Calculated properties

- CaLiBi (space group I4/mmm), at the lattice parameters of CaMgBi: r²SCAN min. optical phonon freq. at Γ (imag. as negative) 48.55 cm-1
- Sc2ZrRu3Si3 (space group Amm2): PET-MAD-S 1.6 (machine-learned potential) min. optical phonon freq. at Γ (imag. as negative) 140.1 cm-1
- Sc3ZnO (space group Pm-3m): vdW-DF-C09 min. optical phonon freq. at Γ (imag. as negative) 161.2 cm-1
- AgCd2AlTe4 (space group I-42m), under an applied pressure of 1.5 GPa: DFT-LDA min. optical phonon freq. at Γ (imag. as negative) 30.35 cm-1
- SrSF (space group C2/m): DFT-LDA min. optical phonon freq. at Γ (imag. as negative) 98.23 cm-1
- ZrSn2Se6 (space group C2/m): rVV10 min. optical phonon freq. at Γ (imag. as negative) 17.71 cm-1
- CaAuZn2Si (space group I4mm), -1.2% strain applied along the [100] axis: r²SCAN min. optical phonon freq. at Γ (imag. as negative) 87.37 cm-1
- Cu2GaZn3 (space group P-4m2): HSE min. optical phonon freq. at Γ (imag. as negative) 81.56 cm-1
- Ti2MoPd (space group P4/mmm): PET-MAD-S 1.6 (machine-learned potential) min. optical phonon freq. at Γ (imag. as negative) 132.4 cm-1
- PF3 (space group Ama2), under an applied pressure of 1 GPa: HSE06+D3(BJ) min. optical phonon freq. at Γ (imag. as negative) 49.55 cm-1
- ScNiRhSi2 (space group I-4m2): HSE min. optical phonon freq. at Γ (imag. as negative) 167.2 cm-1
- monoclinic Y2O3 (space group C2/m), +1.5% strain applied along the [100] axis: HSE min. optical phonon freq. at Γ (imag. as negative) 92.88 cm-1